Within harmonic transition-state theory on r2SCAN+rVV10//rev-vdW-DF2, the reaction Rh(hfac)(CO)2* → Rh(CO)2* + hfac* on Rh(111) precovered with 5.7 CO per nm² (1.57 nm² cell, hfac: hexafluoroacetylacetonate) (remark: the same calculation in rev-vdW-DF2 missed its lab check on clean surfaces' barriers; the barrier may be too high, as the path starts above the reactants' lowest state; the slab's lower magnetic state isn't used; may be too fast, as any rise to the separated fragments isn't counted) is found to have a log10 of the forward rate constant in s⁻¹ at 200 °C of 3.1, a log10 of the forward rate constant in s⁻¹ at 300 °C of 4.7, a log10 of the forward rate constant in s⁻¹ at 400 °C of 5.8 and a log10 of the reactive sticking coefficient at 300 °C, neglecting site blocking by the layer of 0.0.

Within TASK, an N vacancy with added H near the interface of SiO2 on the polar faces of GaN (5.9 Å into the GaN from interface 2, the N face, (000-1), of GaN against SiO2) (remark: one site in one model; a metastable level in HSE06; the passivant doesn't stay bonded at the defect; an unsure charge correction; its depth differs with its charge; the same calculation in HSE06 missed its lab check) is found to have an Et − Ev (+4/+3), GaN of 0.29 eV.

InSb (F-43m) with Sn replacing 6.25% of the In atoms (9.0×10²⁰ cm⁻³) (periodically repeated neutral impurity, at the pure host's r2SCAN+rVV10 lattice constants, SOC not included) was studied in TASK on r2SCAN geometries (remark: not checked against measurements; the sampled k-points may miss some valleys), where its Fermi level position with respect to the conduction band edge (EF − Ec) equals 1.033 eV.

Within rev-vdW-DF2, Ti(CH3)Cl adsorbed on the Al(CH3)-precovered Al-terminated Al3Ti(110) surface (5.7 Al(CH3)/nm²) (surface cell area 1.4 nm²) (remark: the layer has a lower arrangement that the search missed; the search may have missed a lower arrangement of the layer) is found to have a minimum adsorbate–surface Ti–Al distance of 2.67 Å, a minimum adsorbate–surface C–Al distance of 2.17 Å, a minimum adsorbate–surface Cl–Al distance of 2.39 Å, a Ti–C bond distance in the adsorbate of 2.25 Å, a maximum C–H bond distance in the adsorbate of 1.12 Å and a Ti–Cl bond distance in the adsorbate of 2.53 Å.

The nitrogen-lanthanum pair (N(O)–La(Hf)) in ferroelectric orthorhombic hafnium(IV) oxide (lowest-energy configuration for each charge state) was studied in r²SCAN (remark: not checked against measurements), where its double donor level (+2/+1) above Ev equals 0.87 eV, its pressure coefficient of the (+2/+1) charge transition level with respect to the valence band edge equals -1 meV/GPa and its pressure coefficient of the (+2/+1) transition level relative to the conduction band, as depth below the CBM equals 12 meV/GPa.

Within LAK on r2SCAN geometries, an O atom (bonded to 1 In and 2 Zn; 3.16 Å from the defect) at an O vacancy holding one H (charge +1; as H on metal; the missing O was bonded to 3 In and 1 Zn; nearest metals In at 2.0 Å, Zn at 2.2 Å, In at 2.2 Å, In at 2.7 Å and Zn at 3.3 Å) in amorphous ternary oxide containing indium and zinc in a mole ratio of 2 to 1 (remark: such values missed their lab check; a learned potential made the glass) is found to have an electric quadrupole coupling constant C_Q of the O-17 nucleus of -1.90 MHz.

Within r2SCAN+rVV10, an Al atom (in C2H6Al; bonded to 2 C, and to 2 O of the surface) of the adsorbed product of the step O-H* + AlMe3 → O-AlMe2* + CH4 on hydroxylated wurtzite ZnO(10-10) with 3.0 on-top OH, 3.0 μ-OH and 3.0 H2O per square nanometre (adsorbed at a surface density of 0.75 × 10¹⁴ per cm²) (remark: the product may have lower forms) is found to have a r(Al-C) of 1.96 Å, a length of the shortest bond from aluminum to surface oxygen of 1.80 Å, a maximum bond length r_max(Al–O_surf) of 1.88 Å and a height h above the top non-H atom of the adsorbate-free slab of 1.2 Å.

gaseous PH(NH2) (name: amidohydridophosphorus) was studied in binary-encounter-Bethe (BEB) theory on G0W0 levels//ωB97X-D3(BJ) (remark: not checked against measurements; a structure keeps a stray imaginary mode), where its total electron impact ionisation cross-section at 8 eV equals 0.0686 Å², its total electron impact ionisation cross-section at 10 eV equals 0.375 Å², its total electron impact ionisation cross-section at 12 eV equals 0.859 Å², its total electron impact ionisation cross-section at 15 eV equals 1.88 Å², its total electron impact ionisation cross-section at 20 eV equals 3.44 Å² and its total electron impact ionisation cross-section at 30 eV equals 5.59 Å².

the loss of one H atom from adsorbed CH3CH2CH2CH2 to the Ir(100) surface, leaving CH3CH2CH2CH* and H* was studied in RPBE//rev-vdW-DF2, where its activation energy from the adsorbed reactant equals 0.12 eV.

The titanium-magnesium pair (Ti(Zr)–Mg(Zr)) in monoclinic zirconium(IV) oxide (charge -1, spin 1/2, about C1 symmetry, nucleus: Zr with 7 O at 2.06 to 2.26 Å, 2.26 Å from the atom with the most spin) was studied in HSE (remark: this charge is never the stable one; the isotropic part lacks core polarization), where its Zr-91 spin-dipolar hyperfine constant A_dip (A∥ = A_iso + 2A_dip) equals 0.41 MHz.

Within HSE06 on r2SCAN geometries, a Ga atom (bonded to 5 O; to 4 O without the defect; 2.72 Å from the defect) at interstitial H (charge -1; as a hydroxyl; nearest metals Ga at 2.3 Å, Ga at 2.4 Å, Ga at 2.6 Å, Ga at 2.7 Å and Zn at 3.1 Å) in amorphous ternary oxide containing gallium and zinc in a mole ratio of 5 to 1 (remark: such values missed their lab check; a learned potential made the glass; metals trap two of the electrons) is found to have a nuclear quadrupole coupling constant C_Q of ⁷¹Ga of -14.6 MHz.

Within RPBE//rev-vdW-DF2, the reaction SiH3N(CH3)2* → SiH2N(CH3)2* + H* on Si-terminated CoSi2(111) precovered with 2.7 Me-amd per nm² (1.49 nm² cell, Me-amd: N,N'-dimethylacetamidinate) (remark: the layer has a lower arrangement that the search missed) is found to have a transition-state energy relative to the gas-phase reactant of 1.74 eV.

Within DLPNO-CCSD(T)/CBS//B3LYP-D4 plus ωB97M-V/SMD solvation, the NH3-promoted aqueous hydrolysis of the Si-Si bond of SiF3-SiH3 (Si cluster model) (1 M etchant, 3 more waters treated explicitly, associative channel) (remark: this method missed its lab check) is found to have a ΔG of the reactant complex vs. separated reactants (25 °C) of 32.6 kJ/mol, a ΔG(separated reactants → TS1) for Si-O formation with 2 H transfers at 25 °C of 38.4 kJ/mol, a free-energy difference at 25 °C (first intermediate, an adduct, minus separated reactants) of -19.2 kJ/mol, a relative Gibbs energy of TS2 (Si-Si cleavage, 25 °C, separated reactants = 0) of 56.2 kJ/mol, a ΔG of the second intermediate vs. separated reactants (bond broken, new group bound to the center, 25 °C) of 40.4 kJ/mol and a free energy at 25 °C of the third activated complex (2 hydrogen transfers) with the separated reactants taken as zero of 45.7 kJ/mol.

the gas-phase ligand exchange TiF4 + SnCl4 → TiClF3 + SnCl3F was studied in ωB97M-V//ωB97X-D3(BJ), where its κ_Eckart (highest TS, 100 °C) equals 1, its κ_Eckart (highest TS, 200 °C) equals 1, its κ_Eckart (highest TS, 300 °C) equals 1 and its κ_Eckart (highest TS, 400 °C) equals 1.

The etch step (*Ge)GeF3 + F(g) → *Ge• + GeF4(g) (F• breaking the last Ge-Ge back bond; once the site has reacted with 2 HF) on (111) surface of germanium with one H atop every top-layer Ge atom (1.25 nm² surface cell) was studied in rev-vdW-DF2//r2SCAN+rVV10 (remark: not checked against measurements; its electronic state is in doubt), where its reaction energy from the separated reactants to the separated products equals -3.36 eV, its ΔE from separated reactants to adsorbed products, prior to desorption equals -3.59 eV and its product desorption energy equals 0.23 eV.

The band of the symmetric Si-C stretch of CH3 bonded to Si (mixed with the symmetric Si-O stretch of O bonded to two Si; motion of the slab's own bonds; one mode per cell) at the reacting site after the step O-H* + SiMe3Cl → O-SiMe2Cl* + CH4 on α-cristobalite SiO2(101) with 4.9 single silanols per nm² (1.6 nm² cell) was studied in GGA-PBEsol (remark: the product may have lower forms), where its average bond length for the stretching mode equals 1.846 Å.

The reaction Si-C + HBr → Si-Br + H-C of one molecule with one Si-C bond in amorphous SiOCN with 11 at.% H (Si40O40N18C10H14 model) (at a 1.98 Å bond chosen for low transition-state and product energies, attacked Si: 2 O + 1 N + 1 C, leaving C: 2 H + 2 Si at 97°, 109° and 140° to the bond) was studied in r2SCAN on r2SCAN+rVV10 geometries (remark: the same calculation in r2SCAN+rVV10 missed its lab check on reaction energies; the glass is a bond-switching model), where its energy of reaction from the separated gas molecule and glass, negative when energetically favored equals -2.35 eV.

Within r2SCAN+rVV10, a Ru atom (in a molecule with no bond to the surface; bonded to 10 C) of intact adsorbed Ru(EtCp)2 on hydroxylated α-Al2O3(0001) (15.3 bridging OH/nm²) (adsorbed at a surface density of 0.73 × 10¹⁴ per cm²) is found to have a length of the shortest ruthenium–carbon bond of 2.17 Å, a maximum bond distance r_max(Ru–C) of 2.20 Å and a height h above the top non-H atom of the adsorbate-free slab of 3.9 Å.

C on O's site in rutile GeO2 (P42/mnm) was studied in DD-RSH-CAM, where its most positive stable charge equals 6 e.

Si segregated at the Σ9 (114)[1-10] symmetric tilt grain boundary in fcc Cu (solute coverage of one atom per 1.08 nm²) was studied in GGA-PBEsol (remark: the same calculation in r2SCAN missed its lab check), where its solute binding energy at the most stable site relative to a substitutional site in bulk Cu, negative if bound equals -0.12 eV.

a single W adatom on Mo(110) with Cr in a quarter of its top layer was studied in transition-state theory on r2SCAN+rVV10 with PBEsol's prefactor (remark: not checked against measurements; the added element's arrangement is assumed), where its hopping rate per path in the easiest direction at 25 °C equals 4e-05 s⁻¹, its hopping rate per path in the easiest direction at 100 °C equals 0.087 s⁻¹, its hopping rate per path in the easiest direction at 250 °C equals 560 s⁻¹ and its hopping rate per path in the easiest direction at 400 °C equals 73000 s⁻¹.

the gas-phase reaction MoCp2 + SiH(OSiH3)3 → MoH(Si(OSiH3)3)Cp2 (second reactant: a molecular model of a hydride; surface modeled: silica) was studied in PBE0-D3(BJ)//ωB97X-D3(BJ) (remark: not checked against measurements), where its reaction enthalpy ΔHr (298 K) equals -167.0 kJ/mol.

Within HSE06 ΔSCF on r2SCAN+rVV10 geometries, a W atom (bonded to 6 F, and to F of the surface) of intact adsorbed WF6 on F/AlN(0001) at θ = 0.75 F per surface Al (adsorbed at a surface density of 1.00 × 10¹⁴ per cm²) (remark: not checked against measurements; the slab has an unscreened polarization field; a bond of the surface opens; less sure, as electrons probably drifted into a level that the hole pulls down; less sure for a transition metal in a compound) is found to have a XPS chemical shift of W 4f7/2 vs. W bonded to 6 F in WF6(g) of -0.84 eV.

Sn on Zn's site in ZnInGaO4 (R3m) (ordered model, charge +2, no free-carrier scattering, 1e20 defects/cm³) was studied in PBEsol (partly with r2SCAN force constants) + T-matrix and Boltzmann transport (remark: the same calculation in r2SCAN missed its lab check on dopants that give free carriers; the defect's scattering is probably a little low; the real, disordered material conducts heat much less well), where its average phonon-defect scattering rate at 0.5 THz due to force-constant changes only equals 0.0082 ns⁻¹, its average phonon-defect scattering rate at 1 THz due to force-constant changes only equals 0.16 ns⁻¹ and its average phonon-defect scattering rate at 1.5 THz due to force-constant changes only equals 1.2 ns⁻¹.